First-principles data

| Compound | Method | Remark | Log10 of the desorption rate constant in s⁻¹ (200 °C) | Log10 of the desorption rate constant in s⁻¹ (300 °C) | Log10 of the desorption rate constant in s⁻¹ (400 °C) |
|---|---|---|---|---|---|
| adsorbed CO₂ on Mo(321) | detailed balance with unit sticking on rev-vdW-DF2 | this method missed its lab check on binding energies | -5.6 | -1.8 | 0.9 |
| NO adsorbed on Al-terminated RuAl(100) | detailed balance with unit sticking on RPBE//rev-vdW-DF2 | the same calculation in rev-vdW-DF2 missed its lab check on binding energies | -9.2 | -4.6 | -1.4 |